Simulation summary

## fluorinated wurtzite ZnO(10-10) slab, 11.9 F per nm², surface Zn atom (bonded to 2 O and F, and to 2 Cl of the adsorbate; 1.5 Å below the adsorbate-free surface's top heavy atom) beside reacted ZrCl4 (split into Cl3F2Zr (with F2 from the slab, on O and Zn) and Cl (on Zn)), coverage = 0.75/nm2
PBEsol ΔSCF on r2SCAN+rVV10 geometries results
remark: its lab check passed, but had no case like this; the surface is metastable, as it has a lower form; other products may be lower
core-level Zn 2p3/2 binding-energy shift (relative to the substrate's own line): 0.88 eV

## distorted cubic TaN(100) without adsorbates, Zn atom (bonded to 2 C, and to N and 2 Ta of the surface) of intact adsorbed ZnEt2, coverage = 0.65/nm2
PBEsol ΔSCF on r2SCAN+rVV10 geometries results
remark: not checked against measurements; the thin slab distorts; the surface is metastable, as it has a lower form; the slab is probably too thin, so it may be 0.4 eV off
core-level Zn 2p3/2 binding-energy shift (relative to Zn bonded to 2 C in gaseous ZnEt2, after adding the adsorbate-free surface's work function): -2.55 eV

## hydroxylated β-Ga2O3(010), with 5.8 terminal OH and 5.8 bridging OH per nm², Zn atom (in HOZn; bonded to O, and to 3 O of the surface) of the adsorbed product of the step O-ZnEt* + H2O → O-Zn(OH)* + C2H6 (earlier: ZnEt2 binds at O-H and loses Et as C2H6), coverage 0.73 per nm²
HSE06 ΔSCF on r2SCAN+rVV10 geometries results
remark: not checked against measurements; the product may have lower forms
core-level Zn 2p3/2 binding-energy shift (relative to Zn bonded to 2 C in gaseous ZnEt2): -1.03 eV